Computed values

An interstitial Pd atom (Pd(i)) in tantalum disilicide [P6222, #180] was studied in DFT-r2SCAN, where its Bader charge of Pd equals -2.33 e, its magnetic moment of Pd equals 0 μB, its relaxation volume equals 24.5 Å³, its shortest Pd-Si distance equals 2.20 Å and its shortest Pd-Ta distance equals 2.72 Å.